1. CuHg2GaTe2S2 (space group C2): DFT-LDA volume 25.2 Å^3/atom
2. YHCl2 (space group P63/mmc): optB88-vdW (remark: without LO-TO splitting) top zone-centre optical mode 1248 cm⁻¹
3. Fr₂MgH₄ (space group I4/mmm, tetragonal): r²SCAN lowest Γ-point phonon frequency excluding acoustic modes (imaginary reported as negative) 47.41 cm⁻¹, ⟨ε∞⟩ 3.628, long-wavelength index of refraction (isotropic average) 1.905, refractive index difference ne − no -0.061
4. Ca3Ga3Si2NbO14 (space group P321): HSE06+BSE binding energy of the first direct exciton 1.304 eV, energy of the first bright exciton 4.104 eV, n_BSE(589 nm) 1.932
5. Nb6PtAu (space group Pm-3): HSE (remark: doubtful: it includes the strain energy of another functional's geometry) Nb₃Pt–Nb₃Au mixing energy (Pm-3n endmembers as reference) -3.476 meV atom⁻¹
6. Na₂Be₂SbAs (space group P-3m1, trigonal), 2 + 2 superlattice: HSE12s calculated bandgap energy 1.23 eV
7. BaMgTe₂ (space group Pnma, orthorhombic): GGA-PBEsol volume 35.4 Å^3/atom
8. Sn₇S₅SeTe (space group R3m, rhombohedral): DFT-LDA formation energy per atom -0.42 eV atom⁻¹